Relaxed structures from a DFT study of interstitial Be at the threading mixed (a+c) dislocation in GaN (P63mc)

They can include metastable forms and reference structures, such as a clean host or a free molecule. Learned potentials proposed many of the starting structures, and made any amorphous part.

The defect in the dipole's cell (BeGa336N336, charge -2), relaxed in r2SCAN:
673
Lattice="19.2073 -19.3712 2.4399 18.9034 19.3712 -3.2153 0 0 10.3674" pbc="T T T"
N 21.731 9.213 -1.752
N 17.019 11.983 -1.788
N 23.369 11.988 -1.756
N 20.215 11.978 -1.7
Ga 13.723 10.148 -1.56
N 15.8 14.822 -1.571
N 21.999 14.758 -1.574
Ga 28.053 7.438 -1.5
N 18.875 14.764 -1.549
Ga 15.314 7.29 -1.374
Ga 26.466 10.154 -1.354
N 20.686 17.544 -1.346
N 17.531 17.585 -1.294
Ga 24.927 7.415 -1.197
Ga 16.923 10.118 -1.232
Ga 23.32 10.152 -1.154
Ga 24.964 12.911 -1.152
Ga 15.428 12.967 -1.198
Ga 26.634 4.701 -1.142
Ga 18.56 7.352 -1.127
Ga 21.769 7.387 -1.077
Ga 20.138 10.131 -1.111
Ga 23.511 4.65 -0.957
Ga 18.627 12.902 -1.047
Ga 21.811 12.905 -1.037
Ga 20.335 4.616 -0.924
Ga 28.615 2.048 -0.836
Ga 17.346 15.709 -0.817
Ga 20.455 15.679 -0.849
Ga 22.283 1.871 -0.674
Ga 25.436 1.927 -0.749
Ga 32.249 1.179 -0.563
Ga 19.127 1.83 -0.649
Ga 19.134 18.463 -0.611
Ga 35.36 0.968 -0.538
N 7.086 4.633 -0.273
N 32.577 4.776 -0.341
Ga 12.851 0.543 -0.127
Ga 34.174 3.766 -0.071
N 10.363 4.571 -0.11
N 8.855 7.369 -0.084
Ga 9.893 0.844 0.045
N 10.507 10.138 0.037
Ga 3.59 0.923 0.101
Ga 6.75 0.914 0.068
N 12.127 7.305 0.214
Ga 16.775 -3.798 0.303
Ga 5.453 3.694 0.284
Ga 8.664 3.666 0.341
N 29.572 4.782 0.274
N 13.738 4.399 0.414
Ga 7.207 6.461 0.446
N 27.993 7.461 0.439
N 13.769 10.103 0.418
Ga 11.936 3.578 0.563
Ga 10.431 6.412 0.633
N 15.35 7.262 0.6
N 26.421 10.178 0.59
N 12.207 -4.778 0.735
Ga 31.203 4.038 0.741
N 24.904 7.414 0.749
N 16.942 10.12 0.737
Ga 15.395 -6.591 0.833
N 26.606 4.682 0.801
N 18.577 7.332 0.837
Ga 12.089 9.197 0.846
N 20.137 10.135 0.847
N 23.297 10.164 0.797
N 24.918 12.944 0.797
N 15.417 12.968 0.772
N 10.652 -7.445 0.899
Ga 31.461 -6.375 0.859
N 17.127 4.502 0.921
Ga 29.618 6.584 0.895
N 21.769 7.377 0.878
N 18.613 12.921 0.915
N 21.782 12.929 0.918
N 20.358 4.586 1.036
N 23.519 4.628 0.995
Ga 13.683 6.29 1.021
Ga 13.848 -9.278 1.083
N 31.973 -4.493 1.12
N 33.598 -1.602 1.089
N 28.649 1.988 1.118
Ga 28.03 9.261 1.074
Ga 13.774 11.958 1.106
N 17.237 15.736 1.139
N 20.394 15.714 1.105
Ga 13.845 -4.061 1.19
N 25.463 1.89 1.209
Ga 15.305 9.15 1.211
N 7.57 -7.394 1.259
Ga 12.282 -6.59 1.345
N 9.245 -4.673 1.287
N 15.996 1.647 1.338
N 19.149 1.786 1.31
N 22.306 1.842 1.282
Ga 26.515 6.52 1.313
N 19.093 18.504 1.343
N 30.329 -0.579 1.382
N 35.393 1.055 1.424
N 32.244 1.321 1.373
Ga 28.212 3.815 1.39
Ga 16.964 6.396 1.41
Ga 18.527 9.202 1.437
Ga 24.894 9.241 1.357
Ga 16.964 11.988 1.432
Ga 10.702 -9.249 1.513
N 6.201 -4.613 1.531
N 24.182 -0.913 1.541
N 27.296 -0.81 1.48
Ga 23.379 6.48 1.518
Ga 21.732 9.224 1.479
Ga 20.186 11.977 1.528
Ga 23.364 11.987 1.478
Ga 33.549 -3.467 1.551
N 11.21 -1.988 1.572
N 21.038 -0.957 1.611
Ga 15.583 3.523 1.568
Ga 20.197 6.453 1.552
N 29.181 -3.5 1.749
N 8.081 -1.852 1.709
N 14.753 -1.363 1.695
N 17.876 -1.049 1.698
Ga 18.803 3.657 1.729
Ga 21.993 3.702 1.744
Ga 25.136 3.738 1.653
Ga 18.784 14.748 1.687
Ga 21.954 14.746 1.66
Ga 15.548 14.826 1.657
Ga 9.179 -6.51 1.8
N 26.082 -3.671 1.808
N 4.934 -1.83 1.808
N 12.83 0.571 1.802
Ga 10.845 -3.825 1.864
N 22.948 -3.707 1.86
Ga 35.188 -0.829 1.873
Ga 32.159 -0.652 1.928
Ga 27.126 1.046 1.917
N 34.148 3.86 1.864
Ga 20.643 17.521 1.883
Ga 17.473 17.556 1.929
N 19.827 -3.745 1.979
N 6.776 0.94 2.022
N 9.908 0.883 1.996
Ga 20.785 0.916 2.038
Ga 23.945 0.955 1.981
Ga 30.351 1.363 1.994
N 23.08 -14.727 2.145
N 21.596 -6.492 2.143
N 24.781 -6.473 2.081
Ga 17.653 0.839 2.082
N 3.62 0.946 2.056
N 19.913 -14.719 2.228
N 24.824 -11.979 2.24
N 23.254 -9.236 2.226
N 28.034 -6.446 2.177
N 16.748 -3.88 2.238
Ga 7.796 -3.71 2.163
Ga 25.828 -1.791 2.238
Ga 28.974 -1.68 2.157
Ga 14.651 0.583 2.241
Ga 33.853 1.999 2.191
N 5.477 3.715 2.242
N 21.629 -11.985 2.273
N 20.083 -9.253 2.347
N 26.47 -9.221 2.265
Ga 4.682 -3.69 2.305
Ga 22.673 -1.837 2.308
N 8.694 3.697 2.303
N 16.79 -14.661 2.427
N 18.475 -11.973 2.449
N 18.458 -6.54 2.354
Ga 19.525 -1.88 2.401
Ga 12.879 -1.395 2.406
Ga 9.72 -1.001 2.402
N 7.221 6.469 2.406
Ga 27.786 -4.511 2.514
Ga 16.377 -2.033 2.519
Ga 3.386 -0.918 2.55
Ga 6.547 -0.928 2.486
N 11.967 3.599 2.519
Ga 19.63 -18.444 2.602
N 16.933 -9.26 2.623
Ga 21.44 -4.626 2.634
Ga 24.576 -4.592 2.554
N 31.082 3.779 2.559
N 10.464 6.425 2.601
Ga 11.568 1.707 2.72
Ga 8.398 1.821 2.743
Ga 5.229 1.851 2.745
Ga 21.486 -15.683 2.762
N 15.338 -11.94 2.775
Ga 23.216 -7.379 2.787
Ga 26.422 -7.335 2.801
N 15.334 -6.562 2.771
N 31.384 -6.576 2.778
Ga 18.362 -4.686 2.834
Ga 2.066 1.85 2.789
N 29.55 6.536 2.832
N 12.115 9.188 2.824
Ga 18.348 -15.676 2.889
Ga 23.223 -12.91 2.857
Ga 21.689 -10.158 2.924
Ga 24.864 -10.131 2.878
Ga 20.073 -7.416 2.926
Ga 32.684 4.684 2.904
Ga 20.064 -12.921 2.961
Ga 28.07 -10.137 2.991
N 13.788 -9.244 3.023
N 13.723 -3.776 3.007
Ga 7.102 4.607 2.951
N 13.743 6.298 3
N 27.978 9.237 3.014
Ga 18.548 -10.169 3.122
Ga 29.645 -7.348 3.068
Ga 31.568 -4.592 3.146
Ga 10.366 4.535 3.104
Ga 8.835 7.358 3.139
N 13.748 12.042 3.057
Ga 16.94 -12.895 3.206
N 12.21 -11.902 3.216
Ga 16.961 -7.446 3.231
N 15.324 9.17 3.184
N 12.218 -6.529 3.284
Ga 15.309 -4.725 3.326
N 28.108 3.73 3.329
N 26.456 6.481 3.257
N 24.865 9.227 3.304
Ga 10.439 10.129 3.282
N 16.987 6.383 3.376
Ga 12.083 7.303 3.423
N 18.537 9.204 3.398
N 21.725 9.216 3.433
N 16.972 12.018 3.402
N 23.361 11.991 3.428
Ga 15.414 -10.152 3.461
N 10.645 -9.212 3.454
N 33.285 -3.512 3.488
N 15.539 3.526 3.513
Ga 29.708 4.733 3.518
N 20.185 6.433 3.509
N 23.344 6.451 3.468
N 20.196 11.988 3.486
Ga 13.835 -12.817 3.621
N 25.068 3.687 3.599
Ga 13.767 4.428 3.648
Ga 13.685 10.167 3.648
N 18.805 14.775 3.64
N 21.973 14.762 3.612
N 15.557 14.911 3.638
Ga 13.841 -7.453 3.679
N 9.118 -6.466 3.743
N 18.764 3.627 3.688
N 21.942 3.663 3.699
Ga 28.052 7.438 3.683
N 10.745 -3.739 3.798
N 35.15 -0.812 3.834
Ga 15.305 7.3 3.814
Ga 26.463 10.155 3.83
N 20.674 17.544 3.838
Ga 12.271 -10.12 3.885
N 32.127 -0.635 3.88
N 23.88 0.907 3.937
N 27.064 0.988 3.875
N 30.291 1.288 3.937
N 17.505 17.599 3.886
Ga 12.356 -4.732 3.982
N 17.604 0.796 4.032
N 20.729 0.868 3.991
Ga 26.632 4.701 4.042
Ga 24.925 7.416 3.987
Ga 16.903 10.139 3.951
Ga 23.315 10.154 4.03
Ga 24.959 12.912 4.032
Ga 15.362 13.01 3.991
Ga 10.718 -7.425 4.144
N 7.726 -3.658 4.108
N 28.918 -1.739 4.125
N 33.852 2.069 4.14
Ga 17.084 4.563 4.135
Ga 18.554 7.36 4.057
Ga 21.766 7.389 4.107
Ga 20.13 10.137 4.074
Ga 18.602 12.91 4.146
Ga 21.8 12.907 4.149
N 25.763 -1.841 4.197
N 14.612 0.554 4.174
Ga 23.512 4.647 4.227
N 4.623 -3.648 4.255
N 22.611 -1.887 4.263
N 12.823 -1.321 4.341
Ga 20.334 4.619 4.26
Ga 17.238 15.722 4.337
Ga 20.418 15.681 4.334
N 19.467 -1.935 4.355
Ga 33.514 -1.777 4.432
N 6.491 -0.88 4.441
N 9.661 -0.947 4.361
Ga 25.442 1.914 4.435
Ga 28.607 2.052 4.351
Ga 7.594 -7.395 4.5
Ga 9.272 -4.696 4.532
N 24.506 -4.64 4.51
N 27.641 -4.612 4.478
N 16.371 -2.114 4.468
N 3.337 -0.876 4.504
Ga 19.126 1.832 4.535
Ga 22.284 1.871 4.51
N 19.662 -18.41 4.559
N 21.37 -4.673 4.583
Ga 30.335 -0.599 4.649
Ga 32.216 1.197 4.613
Ga 15.977 1.727 4.56
Ga 19.121 18.461 4.577
N 21.505 -15.66 4.715
N 23.171 -7.405 4.741
Ga 27.303 -0.805 4.705
Ga 35.356 0.961 4.652
N 11.506 1.792 4.678
N 2.023 1.892 4.743
N 5.189 1.893 4.7
N 8.36 1.87 4.699
N 18.357 -15.637 4.838
N 23.227 -12.899 4.811
N 24.854 -10.141 4.835
N 26.377 -7.379 4.764
N 18.274 -4.747 4.777
Ga 6.185 -4.627 4.77
Ga 11.157 -2.073 4.807
Ga 21.023 -0.919 4.839
Ga 24.173 -0.884 4.77
N 32.583 4.778 4.84
N 20.055 -12.905 4.91
N 21.665 -10.161 4.875
N 20.015 -7.44 4.873
N 30.769 -4.653 4.909
Ga 29.164 -3.553 4.949
Ga 8.047 -1.883 4.937
Ga 14.726 -1.279 4.934
Ga 17.86 -0.987 4.921
N 7.088 4.638 4.913
N 28.068 -10.165 4.959
N 29.579 -7.434 5.015
Ga 26.068 -3.639 5.039
Ga 4.899 -1.851 5.038
N 16.911 -12.868 5.147
N 18.507 -10.17 5.066
Ga 22.93 -3.676 5.093
Ga 12.851 0.545 5.057
Ga 34.173 3.76 5.11
N 10.365 4.579 5.075
N 8.86 7.388 5.107
N 16.886 -7.478 5.173
Ga 19.817 -3.707 5.215
Ga 9.893 0.846 5.229
Ga 18.114 -17.499 5.32
Ga 24.756 -6.44 5.306
N 15.185 -4.818 5.262
Ga 3.59 0.923 5.286
Ga 6.75 0.916 5.252
N 10.508 10.197 5.253
Ga 23.112 -14.754 5.375
N 15.357 -10.165 5.402
Ga 21.594 -6.466 5.375
Ga 27.956 -6.396 5.386
N 12.128 7.328 5.398
Ga 19.961 -14.756 5.463
Ga 21.658 -11.995 5.507
Ga 24.832 -11.985 5.467
Ga 23.259 -9.223 5.457
Ga 26.451 -9.207 5.485
Ga 16.771 -3.797 5.487
Ga 5.455 3.697 5.469
Ga 8.666 3.67 5.525
N 29.567 4.787 5.455
N 13.772 -12.84 5.559
Ga 20.109 -9.245 5.584
N 13.763 -7.487 5.619
Ga 18.479 -6.513 5.595
N 13.737 4.411 5.599
Ga 7.212 6.471 5.633
N 27.992 7.463 5.623
N 13.729 10.21 5.614
Ga 16.862 -14.717 5.667
Ga 18.525 -11.994 5.688
Ga 31.17 -6.483 5.681
Ga 11.937 3.585 5.748
N 12.207 -10.144 5.824
Ga 10.435 6.425 5.817
N 15.336 7.296 5.784
N 26.42 10.178 5.774
Ga 16.981 -9.272 5.865
N 12.203 -4.778 5.919
Ga 31.202 4.058 5.92
N 24.903 7.414 5.933
N 16.931 10.144 5.915
Ga 15.406 -11.978 6.016
Ga 15.392 -6.591 6.017
N 26.605 4.684 5.984
N 18.571 7.341 6.019
Ga 12.086 9.23 6.034
N 20.132 10.139 6.03
N 23.295 10.164 5.98
N 24.917 12.944 5.98
N 15.399 13.04 5.957
N 10.65 -7.444 6.083
N 17.122 4.513 6.104
Ga 29.617 6.588 6.078
N 21.767 7.378 6.061
N 18.603 12.929 6.104
N 21.779 12.93 6.102
N 20.356 4.589 6.219
N 23.518 4.629 6.177
Ga 13.681 6.306 6.206
Ga 13.668 12.149 6.226
Ga 13.846 -9.278 6.267
N 28.652 1.993 6.305
Ga 28.03 9.262 6.258
N 20.404 15.717 6.284
N 17.271 15.764 6.286
N 7.566 -7.393 6.443
Ga 13.842 -4.062 6.374
N 33.588 -1.613 6.379
N 25.465 1.89 6.39
Ga 15.282 9.202 6.388
Ga 12.279 -11.944 6.46
Ga 12.28 -6.59 6.529
N 9.241 -4.672 6.471
N 15.997 1.65 6.521
N 19.148 1.789 6.493
N 22.307 1.843 6.466
Ga 26.514 6.522 6.497
Ga 24.893 9.242 6.541
N 19.084 18.508 6.53
N 27.301 -0.814 6.648
N 30.347 -0.574 6.582
N 35.391 1.053 6.608
N 32.249 1.322 6.553
Ga 28.212 3.821 6.576
Ga 16.956 6.412 6.592
Ga 18.517 9.213 6.618
Ga 16.937 12.01 6.612
Ga 10.7 -9.249 6.697
N 6.191 -4.612 6.716
N 24.187 -0.911 6.723
Ga 20.193 6.457 6.735
Ga 23.377 6.48 6.701
Ga 21.729 9.226 6.662
Ga 20.179 11.98 6.711
Ga 23.362 11.987 6.661
N 11.208 -1.988 6.756
N 21.04 -0.956 6.794
Ga 15.585 3.528 6.752
Ga 25.135 3.739 6.835
Ga 21.959 14.748 6.841
Ga 31.026 -4.156 6.913
N 29.185 -3.483 6.907
N 8.078 -1.851 6.893
N 14.753 -1.361 6.88
N 17.877 -1.048 6.882
Ga 18.801 3.661 6.912
Ga 21.991 3.704 6.928
Ga 18.794 14.763 6.86
Ga 15.624 14.891 6.865
Ga 9.177 -6.51 6.984
Ga 10.841 -3.825 7.048
N 22.957 -3.705 7.046
N 26.109 -3.661 6.999
N 4.928 -1.83 6.992
N 12.829 0.573 6.986
N 34.15 3.864 7.044
Ga 33.283 -3.399 7.056
Ga 35.189 -0.818 7.129
Ga 27.127 1.049 7.094
Ga 20.636 17.524 7.064
Ga 17.438 17.57 7.111
N 19.83 -3.745 7.164
Ga 32.158 -0.623 7.211
N 3.619 0.947 7.24
N 6.775 0.941 7.206
N 9.907 0.884 7.18
Ga 20.785 0.918 7.222
Ga 23.946 0.957 7.166
Ga 30.364 1.4 7.184
N 18.07 -17.454 7.273
N 23.08 -14.726 7.329
N 21.596 -6.491 7.327
N 24.779 -6.467 7.266
Ga 7.79 -3.709 7.347
Ga 17.653 0.84 7.266
N 19.911 -14.722 7.412
N 24.826 -11.975 7.425
N 23.255 -9.234 7.411
N 26.472 -9.21 7.448
N 28.012 -6.409 7.354
N 16.75 -3.879 7.422
Ga 25.83 -1.782 7.429
Ga 28.963 -1.624 7.351
Ga 14.651 0.585 7.425
Ga 33.856 2.006 7.376
N 5.481 3.721 7.426
N 21.629 -11.985 7.458
N 20.083 -9.253 7.531
N 18.458 -6.54 7.538
Ga 4.668 -3.689 7.488
Ga 22.676 -1.835 7.493
N 8.696 3.702 7.487
N 16.789 -14.666 7.61
N 18.474 -11.975 7.633
Ga 19.527 -1.879 7.585
Ga 12.878 -1.393 7.59
Ga 9.718 -1 7.585
N 7.235 6.489 7.592
N 31.271 -6.275 7.667
Ga 24.589 -4.587 7.739
Ga 27.784 -4.507 7.737
Ga 16.377 -2.033 7.703
Ga 3.378 -0.919 7.734
Ga 6.544 -0.927 7.67
N 11.968 3.602 7.704
N 31.08 3.78 7.734
Ga 19.631 -18.446 7.789
N 16.934 -9.26 7.807
Ga 21.446 -4.625 7.818
N 10.471 6.434 7.784
Ga 21.487 -15.683 7.947
Ga 11.568 1.708 7.903
Ga 8.397 1.823 7.926
Ga 5.229 1.854 7.929
Ga 23.225 -12.908 8.042
N 15.34 -11.941 7.958
Ga 23.218 -7.375 7.972
Ga 26.425 -7.326 7.989
N 15.334 -6.562 7.955
Ga 18.365 -4.686 8.018
Ga 2.065 1.851 7.973
N 29.552 6.537 8.016
N 12.139 9.197 8.006
Ga 18.346 -15.68 8.073
Ga 20.065 -12.923 8.145
Ga 21.69 -10.157 8.108
Ga 24.868 -10.126 8.062
Ga 20.074 -7.415 8.11
Ga 7.107 4.619 8.134
Ga 32.684 4.68 8.09
Ga 28.078 -10.107 8.188
N 13.789 -9.245 8.207
Ga 29.7 -7.222 8.224
N 13.724 -3.776 8.191
N 13.745 6.299 8.184
N 27.98 9.237 8.198
N 13.831 12.017 8.225
Ga 18.548 -10.17 8.306
Ga 10.366 4.541 8.287
Ga 8.855 7.39 8.32
Ga 16.94 -12.898 8.389
N 12.212 -11.903 8.401
Ga 16.962 -7.446 8.414
N 26.458 6.482 8.44
N 15.351 9.152 8.357
Ga 10.507 10.221 8.44
N 12.218 -6.53 8.468
Ga 15.31 -4.725 8.509
N 28.113 3.735 8.513
N 24.868 9.226 8.487
Ga 15.415 -10.152 8.645
N 10.645 -9.213 8.638
N 16.994 6.377 8.557
Ga 12.086 7.31 8.607
N 18.552 9.191 8.58
N 15.54 3.525 8.697
Ga 29.712 4.734 8.705
N 20.19 6.428 8.692
N 23.345 6.451 8.651
Ga 13.838 -12.816 8.805
N 25.066 3.695 8.781
Ga 13.766 4.427 8.83
Ga 13.841 -7.453 8.862
N 9.118 -6.467 8.926
N 18.766 3.625 8.871
N 21.943 3.662 8.882
N 10.746 -3.74 8.982
N 33.412 -3.265 9.016
N 27.051 1.015 9.05
Ga 12.271 -10.119 9.068
N 35.107 -0.792 9.066
N 32.218 -0.669 9.142
N 23.879 0.909 9.121
N 30.314 1.302 9.119
Ga 12.357 -4.732 9.165
N 17.605 0.795 9.216
N 20.729 0.867 9.175
Ga 10.718 -7.426 9.327
N 7.727 -3.659 9.291
N 28.871 -1.632 9.287
N 33.859 2.088 9.323
Ga 17.086 4.559 9.318
N 4.626 -3.648 9.437
N 22.613 -1.888 9.446
N 25.766 -1.83 9.383
N 14.613 0.553 9.358
N 19.469 -1.936 9.539
N 12.824 -1.322 9.524
N 9.661 -0.948 9.544
N 6.49 -0.881 9.624
N 19.66 -18.411 9.743
Ga 7.593 -7.395 9.684
Ga 9.273 -4.697 9.716
N 24.546 -4.631 9.691
N 27.757 -4.555 9.686
Ga 31.669 -3.706 9.74
N 16.372 -2.114 9.652
Be 33.599 -1.561 9.665
N 3.335 -0.876 9.687
Ga 15.977 1.726 9.744
N 21.385 -4.671 9.767
Ga 30.362 -0.585 9.813
N 21.507 -15.658 9.899
N 23.194 -7.396 9.927
Ga 27.283 -0.759 9.903
N 11.506 1.789 9.86
N 2.024 1.893 9.926
N 5.189 1.891 9.883
N 8.359 1.867 9.882
N 18.358 -15.634 10.02
N 23.234 -12.893 9.996
N 24.873 -10.126 10.02
N 26.439 -7.346 9.954
N 18.281 -4.747 9.961
Ga 6.187 -4.626 9.952
Ga 11.157 -2.074 9.99
Ga 21.025 -0.92 10.023
Ga 24.172 -0.882 9.956
N 20.058 -12.903 10.093
N 21.673 -10.157 10.058
N 20.024 -7.438 10.056
Ga 8.047 -1.883 10.12
Ga 14.727 -1.28 10.117
Ga 17.862 -0.988 10.105
N 18.511 -10.169 10.25
N 28.113 -10.106 10.151
N 29.795 -7.236 10.231
Ga 26.114 -3.626 10.229
Ga 29.254 -3.404 10.19
Ga 4.898 -1.851 10.22
N 16.913 -12.867 10.33
Ga 22.951 -3.676 10.275
N 16.89 -7.477 10.357
N 15.188 -4.818 10.445
Ga 19.826 -3.708 10.397
Ga 18.115 -17.496 10.505
Ga 24.787 -6.431 10.49
Ga 19.963 -14.755 10.647
Ga 23.114 -14.75 10.558
N 15.359 -10.165 10.585
Ga 23.269 -9.217 10.64
Ga 21.606 -6.464 10.558
Ga 28.047 -6.357 10.581
N 13.773 -12.843 10.744
Ga 21.662 -11.992 10.691
Ga 24.84 -11.974 10.651
Ga 26.473 -9.183 10.673
Ga 20.114 -9.243 10.768
N 13.765 -7.487 10.802
Ga 18.484 -6.513 10.778
Ga 16.863 -14.715 10.852
Ga 18.527 -11.993 10.872
N 12.209 -10.143 11.007
Ga 16.984 -9.272 11.048
Ga 15.407 -11.978 11.2
Ga 12.28 -11.944 11.644
N 18.077 -17.443 12.456
